Ag diffusing interstitially in Si₂W (I4/mmm, no. 139) was studied in r2SCAN, where its Bader charge of Ag (in the lowest state) equals -1.96 e, its magnetic moment of Ag (in the lowest state) equals 0.0 μB, its relaxation volume (in the lowest state) equals 26.5 Å³, its shortest Ag-Si distance (in the lowest state) equals 2.21 Å and its shortest Ag-W distance (in the lowest state) equals 2.65 Å.

Ag adatom on a free-standing 1T-ZrS₂ monolayer containing a single top-layer S vacancy (landing site for approach from below) was studied in r2SCAN+rVV10, where its Bader charge of Ag equals 0.53 e and its shortest Ag-S distance equals 2.53 Å.

Within r2SCAN, interstitially incorporated Ag in amorphous NbN (largest interstitial voids as initial sites, relaxed, arithmetic mean over sites) (remark: a learned potential made the glass) is found to have a Bader charge of Ag (at the easiest hop's saddle) of -0.11 e, a Bader volume of Ag (at the easiest hop's saddle) of 17.6 Å³, a magnetic moment of Ag (at the easiest hop's saddle) of 0.0 μB and a distance from Ag to its nearest atom (at the easiest hop's saddle) of 2.19 Å.

Ti-site Ag in amorphous Ti₃₅Al₁₅N₅₀ (averaged over sites) was studied in r2SCAN (remark: a learned potential made the glass), where its Bader charge of Ag equals 0.17 e, its Bader volume of Ag equals 18.0 Å³, its magnetic moment of Ag equals 0.0 μB and its distance from Ag to its nearest atom equals 2.24 Å.

interstitially incorporated Ag in amorphous Cu₅₀Zr₅₀ (largest interstitial voids as initial sites, relaxed, arithmetic mean over sites) was studied in r2SCAN (remark: a learned potential made the glass), where its Bader charge of Ag (at the easiest hop's saddle) equals -0.98 e, its Bader volume of Ag (at the easiest hop's saddle) equals 21.9 Å³, its magnetic moment of Ag (at the easiest hop's saddle) equals 0.0 μB and its distance from Ag to its nearest atom (at the easiest hop's saddle) equals 2.54 Å.

Vacancy-mediated migration of Ag in CW (P-6m2, no. 187) (substitutional on the C site, paired with V_C) was studied in r2SCAN, where its Bader charge of Ag (in the lowest state) equals -0.39 e, its magnetic moment of Ag (in the lowest state) equals 0.0 μB, its relaxation volume (in the lowest state) equals 12.8 Å³, its shortest Ag-W distance (in the lowest state) equals 2.38 Å and its shortest Ag-C distance (in the lowest state) equals 2.50 Å.

Ag migration by the interstitial mechanism in HfN (Fm-3m) was studied in r2SCAN, where its Bader charge of Ag (at the transition state) equals 0.10 e, its magnetic moment of Ag (at the transition state) equals 0.0 μB, its relaxation volume (at the transition state) equals 27.2 Å³, its shortest Ag-N distance (at the transition state) equals 1.97 Å and its shortest Ag-Hf distance (at the transition state) equals 2.29 Å.

Within r2SCAN+rVV10, one Ag atom on free-standing pristine monolayer 1T-TiS2 (where it lands) is found to have a Bader charge of Ag of 0.56 e, a Hirshfeld moment of Ag of 0.00 μB, a net spin moment of 0 μB, a shortest Ag-S distance of 2.53 Å and a shortest Ag-Ti distance of 3.05 Å.